{"formula": "aluminum nitride (AlN)", "sg": "No. 186", "case": "wurtzite structure, in compression along [2-1-10], other stresses relaxed", "xc": "RPBE", "true compressive stress (at 12% compressive strain) [GPa]": 52.1, "true compressive stress (at 14% compressive strain) [GPa]": 64.8}
{"formula": "indium phosphide (InP)", "sg": "No. 216", "case": "in compression along [100], other stresses relaxed", "xc": "RPBE", "true compressive stress (at 12% compressive strain) [GPa]": 4.84, "true compressive stress (at 14% compressive strain) [GPa]": 5.30, "true compressive stress (at 16% compressive strain) [GPa]": 5.71, "true compressive stress (at 18% compressive strain) [GPa]": 6.05, "true compressive stress (at 20% compressive strain) [GPa]": 6.33, "true compressive stress (at 22% compressive strain) [GPa]": 6.53}
{"formula": "ruthenium (Ru)", "sg": "No. 194", "case": "in compression along [0001], other stresses relaxed", "xc": "DFT-PBEsol", "true compressive stress (at 12% compressive strain) [GPa]": 72.9, "true compressive stress (at 14% compressive strain) [GPa]": 75.8, "true compressive stress (at 15.1% compressive strain) [GPa]": 77.7, "true compressive stress (at 16% compressive strain) [GPa]": 76.4, "true compressive stress (at 16.2% compressive strain) [GPa]": 74.8, "true compressive stress (at 16.5% compressive strain) [GPa]": 72.8}
{"formula": "germanium (Ge)", "sg": "No. 227", "case": "in compression along [111], other stresses relaxed", "xc": "DFT-PBEsol", "true compressive stress (at 12% compressive strain) [GPa]": 15.5, "true compressive stress (at 14% compressive strain) [GPa]": 16.5, "true compressive stress (at 15% compressive strain) [GPa]": 17.0, "true compressive stress (at 16% compressive strain) [GPa]": 16.8, "true compressive stress (at 16.5% compressive strain) [GPa]": 16.8, "true compressive stress (at 17% compressive strain) [GPa]": 16.3}
{"formula": "carbon (C)", "sg": "No. 227", "case": "in compression along [100], other stresses relaxed", "xc": "RPBE", "true compressive stress (at 12% compressive strain) [GPa]": 125.3, "true compressive stress (at 14% compressive strain) [GPa]": 145.5, "true compressive stress (at 16% compressive strain) [GPa]": 163.4, "true compressive stress (at 18% compressive strain) [GPa]": 177.6, "true compressive stress (at 20% compressive strain) [GPa]": 189.1, "true compressive stress (at 22% compressive strain) [GPa]": 198.3}
{"formula": "tungsten (W)", "sg": "No. 229", "case": "in compression along [100], other stresses relaxed", "xc": "DFT-PBEsol", "true compressive stress (at 11% compressive strain) [GPa]": 48.0, "true compressive stress (at 12% compressive strain) [GPa]": 47.0, "true compressive stress (at 12.2% compressive strain) [GPa]": 45.9, "true compressive stress (at 12.5% compressive strain) [GPa]": 45.0, "true compressive stress (at 13% compressive strain) [GPa]": 41.9, "true compressive stress (at 14% compressive strain) [GPa]": 36.8}
{"formula": "nickel monosilicide (NiSi)", "sg": "No. 62", "case": "MnP-type structure, axes b < a < c, in compression along [001], other stresses relaxed", "xc": "DFT (r2SCAN)", "remark": "not well converged with the k-mesh, so an early peak may not be real", "true compressive stress (at 10% compressive strain) [GPa]": 9.36}
{"formula": "molybdenum disilicide (MoSi2)", "sg": "No. 139", "case": "C11b structure, in compression along [110], other stresses relaxed", "xc": "RPBE", "remark": "past the first instability in r2SCAN", "true compressive stress (at 20% compressive strain) [GPa]": 66.5}
{"formula": "Ir", "sg": "Fm-3m", "case": "in compression along [110], other stresses relaxed", "xc": "DFT-PBEsol", "true compressive stress (at 0.8% compressive strain) [GPa]": 5.23, "true compressive stress (at 2% compressive strain) [GPa]": 14.0, "true compressive stress (at 4% compressive strain) [GPa]": 30.9, "true compressive stress (at 6% compressive strain) [GPa]": 51.0, "true compressive stress (at 8% compressive strain) [GPa]": 74.3, "true compressive stress (at 10% compressive strain) [GPa]": 100.8}
{"formula": "tantalum nitride (TaN)", "sg": "No. 187", "case": "WC-type structure, in compression along [0001], other stresses relaxed", "xc": "DFT (r2SCAN)", "true compressive stress (at 12% compressive strain) [GPa]": 133.2, "true compressive stress (at 14% compressive strain) [GPa]": 163.4, "true compressive stress (at 16% compressive strain) [GPa]": 196.2, "true compressive stress (at 18% compressive strain) [GPa]": 231.3, "true compressive stress (at 20% compressive strain) [GPa]": 269.8}
{"formula": "tungsten disilicide (WSi2)", "sg": "No. 139", "case": "C11b structure, in compression along [001], other stresses relaxed", "xc": "RPBE", "true compressive stress (at 12% compressive strain) [GPa]": 95.5, "true compressive stress (at 14% compressive strain) [GPa]": 116.2, "true compressive stress (at 16% compressive strain) [GPa]": 133.2}
{"formula": "aluminum oxide (Al2O3)", "sg": "No. 167", "case": "corundum-type structure, in compression along [10-10], other stresses relaxed", "xc": "DFT (r2SCAN)", "remark": "past the first instability in r2SCAN", "true compressive stress (at 20% compressive strain) [GPa]": 137.8, "true compressive stress (at 22% compressive strain) [GPa]": 159.9, "true compressive stress (at 24% compressive strain) [GPa]": 184.4, "true compressive stress (at 25% compressive strain) [GPa]": 196.8, "true compressive stress (at 25.5% compressive strain) [GPa]": 198.9}
{"formula": "silicon carbide (SiC)", "sg": "No. 186", "case": "4H polytype, in compression along [0001], other stresses relaxed", "xc": "DFT-PBEsol", "true compressive stress (at 0.8% compressive strain) [GPa]": 4.33, "true compressive stress (at 2% compressive strain) [GPa]": 11.0, "true compressive stress (at 4% compressive strain) [GPa]": 22.4, "true compressive stress (at 6% compressive strain) [GPa]": 34.1, "true compressive stress (at 8% compressive strain) [GPa]": 45.8, "true compressive stress (at 10% compressive strain) [GPa]": 57.3}
{"formula": "lithium tantalate (LiTaO3)", "sg": "No. 161", "case": "LiNbO3-type structure, in compression along [0001], other stresses relaxed", "xc": "RPBE", "true compressive stress (at 0.8% compressive strain) [GPa]": 1.63, "true compressive stress (at 2% compressive strain) [GPa]": 4.11, "true compressive stress (at 4% compressive strain) [GPa]": 8.29, "true compressive stress (at 6% compressive strain) [GPa]": 12.4, "true compressive stress (at 8% compressive strain) [GPa]": 16.8, "true compressive stress (at 10% compressive strain) [GPa]": 20.9}
{"formula": "titanium nitride (TiN)", "sg": "No. 225", "case": "in compression along [100], other stresses relaxed", "xc": "RPBE", "remark": "past the first instability in r2SCAN", "true compressive stress (at 26% compressive strain) [GPa]": 474.3, "true compressive stress (at 28% compressive strain) [GPa]": 507.8, "true compressive stress (at 30% compressive strain) [GPa]": 520.3}
{"formula": "lithium niobate (LiNbO3)", "sg": "No. 161", "case": "LiNbO3-type structure, in compression along [10-10], other stresses relaxed", "xc": "DFT-PBEsol", "remark": "past the first instability in r2SCAN", "true compressive stress (at 18% compressive strain) [GPa]": 40.8, "true compressive stress (at 20% compressive strain) [GPa]": 46.0, "true compressive stress (at 21% compressive strain) [GPa]": 47.4, "true compressive stress (at 22% compressive strain) [GPa]": 45.8}